Simulation summary

Formula	Space group	System	Functional	Remark	Result
tetragonal rutile SnO2	-	N_O–N_O complex, charge +1, spin 1/2, about C1 symmetry	DD-PBE0 on HSE06 geometries	this charge is never the stable one	net spin magnetization summed over all N sites 0.85 electrons; net spin magnetization summed over all O sites 0.11 electrons; net spin magnetization summed over all Sn sites 0.04 electrons
monoclinic ZrO2	P21/c, no. 14	Ta_Zr–N_O complex, charge -1, spin 1/2, on the O site with 4 Zr at a mean 2.21 Å, about C1 symmetry	DD-PBE0 on HSE06 geometries	-	net spin magnetization summed over all N sites 0.03 electrons; net spin magnetization summed over all O sites 0.22 electrons; net spin magnetization summed over all Ta sites 0.57 electrons; net spin magnetization summed over all Zr sites 0.18 electrons